Calculated properties

| Compound | Case | Method | Remark | Quadrupole coupling C_Q of ¹⁷O [MHz] |
|---|---|---|---|---|
| amorphous InGaZnO_x (In/Ga/Zn molar ratio 1/4/1) | O atom (bonded to 2 Ga and 1 Zn; 2.54 Å from the defect) at an O vacancy holding one H (charge +1; as H on metal; the missing O was bonded to 3 Ga and 1 Zn; nearest metals Ga at 1.8 Å, Ga at 2.0 Å, Ga at 2.4 Å, Zn at 2.6 Å and Ga at 3.6 Å) | LAK on r²SCAN geometries | such values missed their lab check; a learned potential made the glass | 5.74 |
| amorphous In-Ga oxide (In:Ga = 1:1) | O atom (bonded to 3 In; 3.35 Å from the defect) at an O vacancy with one H 2.1 Å away (charge -1; as H on metal; the missing O was bonded to 2 In and 1 Ga; the metals nearest to the vacant site are Ga at 1.6 Å, In at 2.0 Å, In at 2.2 Å, In at 3.7 Å and Ga at 3.7 Å) | HSE06 on r²SCAN geometries | such values missed their lab check; a learned potential made the glass; it may ionize in a larger cell; metals trap two of the electrons, and in HSE06 such forms are almost never as stable as charge +1 | 6.11 |